DFT results

According to r2SCAN+rVV10, a gain peak (mostly the O-H stretch of weakly hydrogen-bonded OH bonded to Si) in the infrared difference spectrum (after less before, reacting groups only, field normal to the surface, 20 cm-1 line width) of the step O-Mo(NMe2)3* → O-MoH(NMe2)2* + MeN=CH2 (earlier: Mo(NMe2)4 binds at O-H and loses NMe2 as HNMe2) on (101) surface of α-cristobalite SiO<sub>2</sub> with 4.9 Q³ silanols/nm² (1.6 nm² supercell) (remark: such values missed their lab check in r2SCAN+rVV10; the product may have lower forms) has a harmonic wavenumber of 3269 1/cm.